Calculated properties

GGA-PBEsol gives the Pd4Au5 (100) surface in I4/mmm (8.5 Å film) an average DOS within approximately ±0.2 eV of the Fermi level of 0.931 states/eV per atom.

GGA-PBEsol gives the SrMgAgAl2 (010) surface in Imm2 (9.0 Å film) (remark: doubtful) an average DOS within approximately ±0.2 eV of the Fermi level of 0.648 states/eV per atom.

WC gives the MgGa3 (111) surface in Pm-3m (4.8 Å film) (remark: doubtful: the k-mesh, or the interpolation on it, may be too coarse) an average DOS within approximately ±0.2 eV of the Fermi level of 0.412 states/eV per atom.

GGA-PBEsol predicts that the (001) surface of W4AlSe8 in F-43m (5.1 Å film) has an average DOS within approximately ±0.2 eV of the Fermi level of 0.390 states/eV per atom.

HSE predicts that the (010) surface of Ag2Cu3In in Cm (7.6 Å film) (remark: doubtful) has an average DOS within approximately ±0.2 eV of the Fermi level of 0.327 states/eV per atom.

WC predicts that the Au13Cu2 (100) surface in P-1 (9.9 Å film) has an average DOS within approximately ±0.2 eV of the Fermi level of 0.309 states/eV per atom.

mBEEF gives a (100) slab of Mg2Zn2Al (about 13 Å thick (on the ordered crystal's own axes), with In for the outermost Mg) an average DOS within approximately ±0.2 eV of the Fermi level of 0.402 states/eV per atom.

LDA predicts that TaMo5 in P-3m1 has an average DOS within approximately ±0.2 eV of the Fermi level of 0.543 states/eV per atom.